First-principles data

Crystal	Symmetry	Theory	Elastic constant C11 [GPa]	Elastic constant C12 [GPa]	Elastic constant C13 [GPa]	Elastic constant C33 [GPa]	Elastic constant C44 [GPa]	Elastic constant C66 [GPa]
Y2Cu4Ga3Al	No. 115	r²SCAN	166	53.3	92.0	140	51.2	44.4